Calculated properties

With GGA-PBE, we obtain for gamma-Nb₄N₃ (I4/mmm) (sheared by +1.2% between the [110] and [001] axes) a mean distance to the nearest neighbour of 2.178 Å, a shortest distance from Nb to its first shell of neighbours of 2.163 Å and a longest distance from Nb to its first shell of neighbours of 2.200 Å.
With vdW-DF-cx, we obtain for SrBaZr₂O₆ (Amm2) (remark: doubtful) a lowest optical phonon at the zone centre (negative if imaginary) of 31.05 cm⁻¹.
Calculations on a sheet of GeSc2Se4 (+1.5% biaxial strain in its plane) with rev-vdW-DF2 yield an energy relative to the unstrained cell of 3.344 meV/atom and a mean in-plane stress, positive in tension of 1.973 N/m.
Calculations on MgIr₂Sn (Fm-3m) with GGA-PBEsol (remark: doubtful: it includes the strain energy of another functional's geometry) yield an energy of formation of -0.31 eV/atom.